Calculated properties

## trigonal MnTe2 (space group P-3m1)
rVV10 results
magnetic moment: 1.03 μB/atom

## tetragonal ZnAl2SnBi4 (space group I-42m)
DFT-LDA results
density of states within about 0.2 eV of the Fermi level: 0.071 states/eV per atom

## KBrCl2 (space group P63/mmc), on the lattice of RbBrCl2
PBEsol+D4 results
remark: without LO-TO splitting
highest zone-center phonon: 301 cm-1

## Ca2C3 (space group Pnnm)
DFT (r2SCAN) results
formation energy: -0.32 eV/atom

## monoclinic Rb4RuO4 (space group C2/m)
MACE-MPA-0 (machine-learned potential) results
shear modulus (Hill average): 12.83 GPa
Young's modulus (Hill average): 32.97 GPa
Poisson's ratio (Hill average): 0.285
longitudinal speed of sound in a polycrystal: 3.195 km/s
transverse speed of sound in a polycrystal: 1.752 km/s
elastic Debye temperature: 206.4 K

## orthorhombic Ca2RhNi2 (space group Immm)
DFT (r2SCAN) results
resistivity at 300 K: 13.8 μΩ cm

## tetragonal RbAgC2 (space group P4/mmm)
MACE-MPA-0 (machine-learned potential) results
volume: 27.1 Å³/atom

## orthorhombic K2Pt3Se4 (space group Fmmm)
DFT (PBEsol) results
hole mass (harmonic mean over directions): 0.493 m_e
shear modulus (Hill average): 7.41 GPa
Young's modulus (Hill average): 20.11 GPa
Poisson's ratio (Hill average): 0.357
longitudinal speed of sound in a polycrystal: 2.171 km/s